Simulation summary

Task: estimate the r2SCAN meta-GGA result for a Ga atom (bonded to 6 O; to 5 O without the defect; 3.49 Å from the defect) at interstitial H (charge -1; as a hydroxyl; nearest metals Ga at 2.4 Å, In at 2.7 Å, In at 2.8 Å, Ga at 3.0 Å and Ga at 3.1 Å) in indium gallium oxide (amorphous, 1 In per 1 Ga) (remark: not checked against measurements; a learned potential made the glass; it may ionize in a larger cell; metals trap two of the electrons, and in HSE06 such forms are almost never as stable as charge +1; without the cell's charged background, about 0.2 eV higher per unit of positive charge; with the core hole its sign may differ).
Answer: Ga 1s BE shift (initial state only) vs. mean Ga BE of the defect-free film -0.02 eV and initial-state ΔBE(Ga 1s) vs. the same atom without the defect 0.07 eV

Q: What does r2SCAN meta-GGA give for a Ga atom (bonded to 4 O; to 5 O without the defect; 2.95 Å from the defect) at an O vacancy (charge 0; the missing O was bonded to 2 Ga; nearest metals Ga at 1.7 Å, Ga at 1.7 Å, Zn at 2.7 Å, Ga at 2.9 Å and Zn at 3.1 Å) in a-In–Ga–Zn–O with cation ratio In:Ga:Zn = 1:4:1 (remark: not checked against measurements; a learned potential made the glass; with the core hole its sign may differ)?
A: The Ga 1s BE shift (initial state only) vs. mean Ga BE of the defect-free film is 0.08 eV and the initial-state ΔBE(Ga 1s) vs. the same atom without the defect is 0.04 eV.

Task: estimate the r2SCAN meta-GGA result for a Ga atom (bonded to 5 O; 3.47 Å from the defect) at an O vacancy with one H 2.0 Å away (charge -1; as H on metal; the missing O was bonded to 3 Ga; the metals nearest to the vacant site are Ga at 1.2 Å, Ga at 1.5 Å, Ga at 2.9 Å, Ga at 3.3 Å and Ga at 3.5 Å) in amorphous Ga-Zn oxide (Ga:Zn = 5:1) (remark: not checked against measurements; a learned potential made the glass; metals trap two of the electrons; includes a lasting rearrangement of the glass; without the cell's charged background, about 0.2 eV higher per unit of positive charge; with the core hole its sign may differ).
Answer: Ga 1s BE shift (initial state only) vs. mean Ga BE of the defect-free film -0.12 eV and initial-state ΔBE(Ga 1s) vs. the same atom without the defect 0.42 eV

Task: estimate the r2SCAN meta-GGA result for a Ga atom (bonded to 4 O; 2.37 Å from the defect) at interstitial H (charge -1; as a hydroxyl; nearest metals Ga at 2.4 Å, In at 2.6 Å, Ga at 2.7 Å, Ga at 2.9 Å and Ga at 2.9 Å) in indium gallium oxide (amorphous, 1 In per 5 Ga) (remark: not checked against measurements; a learned potential made the glass; metals trap two of the electrons, and in HSE06 such forms are almost never as stable as charge +1; without the cell's charged background, about 0.2 eV higher per unit of positive charge; with the core hole its sign may differ).
Answer: Ga 1s BE shift (initial state only) vs. mean Ga BE of the defect-free film 0.31 eV and initial-state ΔBE(Ga 1s) vs. the same atom without the defect 0.10 eV

Task: estimate the r2SCAN meta-GGA result for a Ga atom (bonded to 4 O; 3.42 Å from the defect) at an O vacancy holding two H (charge 0; as two H on metals; the missing O was bonded to 1 In, 1 Ga and 1 Zn; nearest metals Ga at 1.8 Å, Zn at 1.9 Å, In at 2.2 Å, Ga at 3.2 Å and Ga at 3.5 Å) in a-In–Ga–Zn–O with cation ratio In:Ga:Zn = 3:2:1 (remark: not checked against measurements; a learned potential made the glass; with the core hole its sign may differ).
Answer: Ga 1s BE shift (initial state only) vs. mean Ga BE of the defect-free film 0.11 eV and initial-state ΔBE(Ga 1s) vs. the same atom without the defect -0.24 eV

Task: estimate the r2SCAN meta-GGA result for a Ga atom (bonded to 4 O; 3.47 Å from the defect) at interstitial H (charge -1; as H on metal; nearest metals Ga at 1.6 Å, Ga at 1.9 Å, Ga at 2.9 Å, Ga at 3.0 Å and Ga at 3.4 Å) in amorphous Ga2O3 (remark: not checked against measurements; a learned potential made the glass; usually not the lowest form at this charge; includes a lasting rearrangement of the glass; without the cell's charged background, about 0.2 eV higher per unit of positive charge; with the core hole its sign may differ).
Answer: Ga 1s BE shift (initial state only) vs. mean Ga BE of the defect-free film 0.08 eV and initial-state ΔBE(Ga 1s) vs. the same atom without the defect -0.14 eV

Task: estimate the r2SCAN meta-GGA result for a Ga atom (bonded to 4 O; 3.36 Å from the defect) at an O vacancy (charge +2; the missing O was bonded to 3 Ga; nearest metals Ga at 2.7 Å, Ga at 2.7 Å, Ga at 3.3 Å, Zn at 3.3 Å and Ga at 3.3 Å) in gallium zinc oxide (amorphous, 2 Ga per 1 Zn) (remark: not checked against measurements; a learned potential made the glass; without the cell's charged background, about 0.2 eV higher per unit of positive charge; with the core hole its sign may differ).
Answer: Ga 1s BE shift (initial state only) vs. mean Ga BE of the defect-free film 0.03 eV and initial-state ΔBE(Ga 1s) vs. the same atom without the defect -0.08 eV

Task: estimate the r2SCAN meta-GGA result for a Ga atom (neighbours O at 1.81, 1.86, 1.86 and 1.90 Å; nearest metal Ga at 2.94 Å) in a-In–Ga–Zn–O with cation ratio In:Ga:Zn = 2:3:1 (no defects, quench #8) (remark: not checked against measurements; a learned potential made the glass).
Answer: Ga 1s BE shift (initial state only) vs. mean Ga BE of the defect-free film 0.31 eV

Task: estimate the r2SCAN meta-GGA result for a Ga atom (bonded to 4 O; 3.60 Å from the defect) at an O vacancy with one H 2.3 Å away (charge -1; as H on metal; the missing O was bonded to 2 Ga and 1 Zn; the metals nearest to the vacant site are Ga at 1.6 Å, Ga at 1.8 Å, Zn at 2.5 Å, Zn at 2.9 Å and Zn at 3.3 Å) in gallium zinc oxide (amorphous, 1 Ga per 5 Zn) (remark: not checked against measurements; a learned potential made the glass; metals trap two of the electrons, and in HSE06 such forms are almost never as stable as charge +1; without the cell's charged background, about 0.2 eV higher per unit of positive charge; with the core hole its sign may differ).
Answer: Ga 1s BE shift (initial state only) vs. mean Ga BE of the defect-free film 0.03 eV and initial-state ΔBE(Ga 1s) vs. the same atom without the defect 0.00 eV

Task: estimate the r2SCAN meta-GGA result for a Ga atom (bonded to 5 O; 2.54 Å from the defect) at an O vacancy with one H 2.8 Å away (charge -1; as H on metal; the missing O was bonded to 2 In and 2 Ga; the metals nearest to the vacant site are In at 1.8 Å, Ga at 1.9 Å, In at 2.2 Å, Ga at 2.5 Å and Ga at 3.6 Å) in indium gallium oxide (amorphous, 2 In per 1 Ga) (remark: not checked against measurements; a learned potential made the glass; metals trap two of the electrons, and in HSE06 such forms are almost never as stable as charge +1; includes a lasting rearrangement of the glass; without the cell's charged background, about 0.2 eV higher per unit of positive charge; with the core hole its sign may differ).
Answer: Ga 1s BE shift (initial state only) vs. mean Ga BE of the defect-free film 0.26 eV and initial-state ΔBE(Ga 1s) vs. the same atom without the defect 0.09 eV

Q: What does r2SCAN meta-GGA give for a Ga atom (bonded to 5 O; 3.76 Å from the defect) at an O vacancy (charge +2; the missing O was bonded to 3 Ga; nearest metals Ga at 1.9 Å, Ga at 2.2 Å, Ga at 2.6 Å, In at 2.8 Å and Ga at 3.1 Å) in indium gallium oxide (amorphous, 1 In per 2 Ga) (remark: not checked against measurements; a learned potential made the glass; includes a lasting rearrangement of the glass; without the cell's charged background, about 0.2 eV higher per unit of positive charge; with the core hole its sign may differ)?
A: The Ga 1s BE shift (initial state only) vs. mean Ga BE of the defect-free film is 0.02 eV and the initial-state ΔBE(Ga 1s) vs. the same atom without the defect is 0.22 eV.

Task: estimate the r2SCAN meta-GGA result for a Ga atom (bonded to 5 O; 3.08 Å from the defect) at an O vacancy holding one H (charge +1; as H on metal; the missing O was bonded to 3 In; nearest metals In at 1.9 Å, In at 2.1 Å, In at 2.3 Å, In at 3.1 Å and Ga at 3.3 Å) in a-In–Ga–Zn–O with cation ratio In:Ga:Zn = 2:1:1 (remark: not checked against measurements; a learned potential made the glass; without the cell's charged background, about 0.2 eV higher per unit of positive charge; with the core hole its sign may differ).
Answer: Ga 1s BE shift (initial state only) vs. mean Ga BE of the defect-free film 0.39 eV and initial-state ΔBE(Ga 1s) vs. the same atom without the defect 0.20 eV

Q: What does r2SCAN meta-GGA give for a Ga atom (bonded to 4 O; 3.67 Å from the defect) at an O vacancy holding two H (charge 0; as two H on metals; the missing O was bonded to 2 Ga and 1 Zn; nearest metals Ga at 1.7 Å, Ga at 2.9 Å, Ga at 3.1 Å, Zn at 3.6 Å and Ga at 3.7 Å) in amorphous Ga-Zn oxide (Ga:Zn = 1:1) (remark: not checked against measurements; a learned potential made the glass; includes a lasting rearrangement of the glass; with the core hole its sign may differ)?
A: The Ga 1s BE shift (initial state only) vs. mean Ga BE of the defect-free film is -0.12 eV and the initial-state ΔBE(Ga 1s) vs. the same atom without the defect is 0.12 eV.

Task: estimate the r2SCAN meta-GGA result for a Ga atom (neighbours O at 1.84, 1.89 and 1.91 Å; H at 1.55 Å; nearest metal Zn at 2.95 Å; 1.55 Å from the defect) at an O vacancy holding one H (charge +1; as H on metal; the missing O was bonded to 1 In and 2 Ga; nearest metals Ga at 1.8 Å, Ga at 2.2 Å, In at 3.3 Å, In at 3.4 Å and Ga at 3.5 Å) in a-In–Ga–Zn–O with cation ratio In:Ga:Zn = 1:2:1 (remark: not checked against measurements; a learned potential made the glass; without the cell's charged background, about 0.2 eV higher per unit of positive charge; with the core hole its sign may differ).
Answer: Ga 1s BE shift (initial state only) vs. mean Ga BE of the defect-free film -0.06 eV and initial-state ΔBE(Ga 1s) vs. the same atom without the defect -0.01 eV

Q: What does r2SCAN meta-GGA give for a Ga atom (bonded to 4 O; 2.80 Å from the defect) at interstitial H (charge +1; as a hydroxyl; nearest metals Zn at 2.3 Å, Zn at 2.4 Å, Ga at 2.8 Å, Zn at 3.1 Å and Ga at 3.2 Å) in a-In–Ga–Zn–O with cation ratio In:Ga:Zn = 1:1:2 (remark: not checked against measurements; a learned potential made the glass; without the cell's charged background, about 0.2 eV higher per unit of positive charge; with the core hole its sign may differ)?
A: The Ga 1s BE shift (initial state only) vs. mean Ga BE of the defect-free film is 0.28 eV and the initial-state ΔBE(Ga 1s) vs. the same atom without the defect is -0.08 eV.

Task: estimate the r2SCAN meta-GGA result for a Ga atom (bonded to 4 O; 3.41 Å from the defect) at an O vacancy holding two H (charge 0; as two H on metals; the missing O was bonded to 1 In, 1 Ga and 1 Zn; nearest metals Ga at 1.7 Å, Zn at 2.0 Å, In at 2.6 Å, Zn at 3.0 Å and In at 3.6 Å) in a-InGaZnO₄ (low density, 5.24 g/cc) (remark: not checked against measurements; a learned potential made the glass; includes a lasting rearrangement of the glass; with the core hole its sign may differ).
Answer: Ga 1s BE shift (initial state only) vs. mean Ga BE of the defect-free film -0.12 eV and initial-state ΔBE(Ga 1s) vs. the same atom without the defect 0.04 eV